First-principles data

gas-phase silylation Ta((CH3)3CN)(N(CH3)2)3 + SiHCl3 → Ta((CH3)3CN)(N(CH3)2)2(SiCl3) + HN(CH3)2 by r²SCAN-D4//ωB97X-D3(BJ) (remark: not checked against measurements) -> reaction enthalpy ΔHr (298 K) 46.0 kJ mol⁻¹
gas-phase ligand exchange BH(CH3)2 + BH3 → BH2CH3 + BH2CH3 by r²SCAN-D4//ωB97X-D3(BJ) (remark: not checked against measurements) -> reaction enthalpy ΔHr (298 K) -1.5 kJ mol⁻¹
gas-phase ligand-exchange reaction WBr5 + SiH3N(CH3)2 → W(N(CH3)2)Br4 + SiH3Br by r²SCAN-D4//ωB97X-D3(BJ) (remark: not checked against measurements; strong spin-orbit coupling is left out) -> reaction enthalpy ΔHr (298 K) -66.5 kJ mol⁻¹
gas-phase silylation reaction In(CH3)3 + Si2Cl6 → In(SiCl3)(CH3)2 + SiCl3CH3 by r²SCAN-D4//ωB97X-D3(BJ) (remark: not checked against measurements) -> reaction enthalpy ΔHr (298 K) -79.3 kJ mol⁻¹
the gas-phase ligand exchange InH(CH3)2 + BH3 → InH2(CH3) + BH2CH3 by ωB97M-V//ωB97X-D3(BJ) (remark: not checked against measurements) -> reaction enthalpy ΔHr (298 K) -37.1 kJ mol⁻¹, free enthalpy of reaction ΔrG at 100 °C and 1 bar -43.8 kJ mol⁻¹, free enthalpy of reaction ΔrG at 200 °C and 1 bar -46.0 kJ mol⁻¹, free enthalpy of reaction ΔrG at 300 °C and 1 bar -48.2 kJ mol⁻¹, free enthalpy of reaction ΔrG at 400 °C and 1 bar -50.5 kJ mol⁻¹
gas-phase formation of PtH(CH2CHCH2) and GeH3CH2CHCH2 from Pt(CH2CHCH2)2 and GeH4 via ligand exchange by PBE0-D3(BJ)//ωB97X-D3(BJ) (remark: not checked against measurements) -> reaction enthalpy ΔHr (298 K) 121.6 kJ mol⁻¹
the gas-phase protolysis SiCl(CH3)3 + CH3CH2OH → Si(CH3)3(OCH2CH3) + HCl by PBE0-D3(BJ)//ωB97X-D3(BJ) -> reaction enthalpy ΔHr (298 K) 11.1 kJ mol⁻¹
gas-phase conversion of TaBr3Cl2 to TaBr2Cl3 via protonolysis by HCl with release of HBr by ωB97M-V//ωB97X-D3(BJ) (remark: this method missed its lab check on transition metals' reaction enthalpies) -> reaction enthalpy ΔHr (298 K) -3.2 kJ mol⁻¹, free enthalpy of reaction ΔrG at 100 °C and 1 bar -7.5 kJ mol⁻¹, free enthalpy of reaction ΔrG at 200 °C and 1 bar -8.8 kJ mol⁻¹, free enthalpy of reaction ΔrG at 300 °C and 1 bar -10.0 kJ mol⁻¹, free enthalpy of reaction ΔrG at 400 °C and 1 bar -11.3 kJ mol⁻¹
the gas-phase protolysis TaI5 + CH3SH → Ta(CH3S)I4 + HI by CCSD(T)//ωB97X-D3(BJ) (remark: the same calculation in ωB97M-V missed its lab check on transition metals' reaction enthalpies) -> reaction enthalpy ΔHr (298 K) 6.5 kJ mol⁻¹
gas-phase abstraction Ru(cymene)(tmm) + F → Ru(cyclo[C(C(CH3)2)CHCHC(CH3)CHCH])(tmm) + HF, cymene: p-cymene, tmm: trimethylenemethane by r²SCAN-D4//ωB97X-D3(BJ) (remark: the same calculation in ωB97M-V missed its lab check on transition metals' reaction enthalpies) -> reaction enthalpy ΔHr (298 K) -217.1 kJ mol⁻¹
the gas-phase protolysis Hf(N(CH3)2)3Cp + HCl → Hf(N(CH3)2)2CpCl + HN(CH3)2 by ωB97M-V//ωB97X-D3(BJ) (remark: this method missed its lab check on transition metals' reaction enthalpies) -> reaction enthalpy ΔHr (298 K) -114.1 kJ mol⁻¹, free enthalpy of reaction ΔrG at 100 °C and 1 bar -123.0 kJ mol⁻¹, free enthalpy of reaction ΔrG at 200 °C and 1 bar -125.7 kJ mol⁻¹, free enthalpy of reaction ΔrG at 300 °C and 1 bar -128.2 kJ mol⁻¹, free enthalpy of reaction ΔrG at 400 °C and 1 bar -130.7 kJ mol⁻¹
the gas-phase oxidative addition Ru(cod)(CO)2 + Si2H6 → Ru(SiH3)2(cod)(CO)2, cod: 1,5-cyclooctadiene by PW6B95-D3(BJ)//ωB97X-D3(BJ) (remark: the same calculation in ωB97M-V missed its lab check on transition metals' reaction enthalpies) -> reaction enthalpy ΔHr (298 K) -162.2 kJ mol⁻¹
gas-phase reaction between Ta(CH3)3Cl2 and GeH2 yielding the insertion product Ta(GeH2Cl)(CH3)3Cl by PBE0-D3(BJ)//ωB97X-D3(BJ) (remark: the same calculation in ωB97M-V missed its lab check on transition metals' reaction enthalpies; the bond is only partly broken in the product) -> reaction enthalpy ΔHr (298 K) -112.5 kJ mol⁻¹
Br + SiH2Cl2 → HBr + SiHCl2 (abstraction, gas phase) by PBE0-D3(BJ)//ωB97X-D3(BJ) -> reaction enthalpy ΔHr (298 K) 6.0 kJ mol⁻¹
gas-phase reaction CH2CCHCHCHCCH → CH2CCCHCHCCH + H by ωB97M(2)//PBE0-D3(BJ) (remark: not checked against measurements) -> heat of reaction, ΔH, at 298 K 361.7 kJ mol⁻¹
gas-phase conversion of Si(OCH3)4 to SiCl(OCH3)3 via protonolysis by HCl with release of CH3OH by PW6B95-D3(BJ)//ωB97X-D3(BJ) -> reaction enthalpy ΔHr (298 K) 8.4 kJ mol⁻¹
the gas-phase oxidative addition WCp2 + GeH4 → WH(GeH3)Cp2 by ωB97M-V//ωB97X-D3(BJ) (remark: this method missed its lab check on transition metals' reaction enthalpies; strong spin-orbit coupling is left out) -> reaction enthalpy ΔHr (298 K) -193.1 kJ mol⁻¹, free enthalpy of reaction ΔrG at 100 °C and 1 bar -132.4 kJ mol⁻¹, free enthalpy of reaction ΔrG at 200 °C and 1 bar -116.2 kJ mol⁻¹, free enthalpy of reaction ΔrG at 300 °C and 1 bar -100.1 kJ mol⁻¹, free enthalpy of reaction ΔrG at 400 °C and 1 bar -84.3 kJ mol⁻¹
the gas-phase protolysis Ta(CH3)3Cl2 + CH3CH2OH → Ta(CH3CH2O)(CH3)2Cl2 + CH4 by PW6B95-D3(BJ)//ωB97X-D3(BJ) (remark: the same calculation in ωB97M-V missed its lab check on transition metals' reaction enthalpies) -> reaction enthalpy ΔHr (298 K) -181.3 kJ mol⁻¹
gas-phase formation of ZrF3I and SiH2FI from ZrF4 and SiH2I2 via ligand exchange by PBE0-D3(BJ)//ωB97X-D3(BJ) (remark: not checked against measurements) -> reaction enthalpy ΔHr (298 K) -10.3 kJ mol⁻¹
gas-phase protolysis Ni(CH2CHCH2)Cp + H2O2 → Ni(OOH)Cp + CH3CHCH2 by ωB97M-V//ωB97X-D3(BJ) (remark: this method missed its lab check on transition metals' reaction enthalpies) -> reaction enthalpy ΔHr (298 K) 0.6 kJ mol⁻¹, free enthalpy of reaction ΔrG at 100 °C and 1 bar -15.3 kJ mol⁻¹, free enthalpy of reaction ΔrG at 200 °C and 1 bar -19.3 kJ mol⁻¹, free enthalpy of reaction ΔrG at 300 °C and 1 bar -23.2 kJ mol⁻¹, free enthalpy of reaction ΔrG at 400 °C and 1 bar -27.0 kJ mol⁻¹
Cl + Pt(CH3)2(CO)2 → HCl + Pt(CH2)(CH3)(CO)2 (abstraction, gas phase) by ωB97M-V//ωB97X-D3(BJ) (remark: this method missed its lab check on transition metals' reaction enthalpies) -> reaction enthalpy ΔHr (298 K) -22.5 kJ mol⁻¹, free enthalpy of reaction ΔrG at 100 °C and 1 bar -30.5 kJ mol⁻¹, free enthalpy of reaction ΔrG at 200 °C and 1 bar -33.2 kJ mol⁻¹, free enthalpy of reaction ΔrG at 300 °C and 1 bar -36.0 kJ mol⁻¹, free enthalpy of reaction ΔrG at 400 °C and 1 bar -38.8 kJ mol⁻¹
gas-phase abstraction Ir(EtCp)(CO)2 + Cl → Ir(cyclo[C(CHCH3)CHCHCHCH])(CO)2 + HCl by ωB97M-V//ωB97X-D3(BJ) (remark: this method missed its lab check on transition metals' reaction enthalpies) -> reaction enthalpy ΔHr (298 K) -58.6 kJ mol⁻¹, free enthalpy of reaction ΔrG at 100 °C and 1 bar -72.5 kJ mol⁻¹, free enthalpy of reaction ΔrG at 200 °C and 1 bar -76.3 kJ mol⁻¹, free enthalpy of reaction ΔrG at 300 °C and 1 bar -80.2 kJ mol⁻¹, free enthalpy of reaction ΔrG at 400 °C and 1 bar -84.0 kJ mol⁻¹
gas-phase conversion of WO(CH3O)Cl3 to WO(CH3O)2Cl2 via protonolysis by CH3OH with release of HCl by PBE0-D3(BJ)//ωB97X-D3(BJ) (remark: the same calculation in ωB97M-V missed its lab check on transition metals' reaction enthalpies) -> reaction enthalpy ΔHr (298 K) -23.7 kJ mol⁻¹
gas-phase conversion of Zn(C2H5)2 to Zn(C2H5)(OOH) via protonolysis by H2O2 with release of C2H6 by CCSD(T)//ωB97X-D3(BJ) -> reaction enthalpy ΔHr (298 K) -77.8 kJ mol⁻¹